Simulation summary

Within optB86b-vdW on r2SCAN geometries, Ga at the Zr position in orthorhombic ZrSi2 [Cmcm] (remark: not checked against measurements) is found to have a Ga impurity formation energy, referenced to bulk Ga and bulk Zr of 4.24 eV.
Within r2SCAN molecular dynamics, the recoil ejection of AlO from the surface of O-modified Al(111) (21.8 O nm⁻² added to the bare surface) (outward-normal kick to the whole AlO group incl. shared ligands, 4 Al-Al, 3 Al-O and 2 O-Al bonds to the surface, Al 0.66 Å below the highest atom, 0.83 nm² cell, 0 K, single trajectory at 15.28 eV recoil) is found to have a backward pull on the AlO unit 6.63 fs into the trajectory of 4.51 eV/Å, a backward pull on the AlO unit 13.69 fs into the trajectory of 4.48 eV/Å, a backward pull on the AlO unit 20.09 fs into the trajectory of 5.17 eV/Å, a backward pull on the AlO unit 28.7 fs into the trajectory of 4.81 eV/Å, a backward pull on the AlO unit 39.49 fs into the trajectory of 3.47 eV/Å and a backward pull on the AlO unit 50.92 fs into the trajectory of 2.14 eV/Å.